Calculated properties

When ZnAu₂SiS₄ (space group I4̄2m) (P = 6 GPa) is calculated with PBEsol, the calculated band gap is 0.51 eV.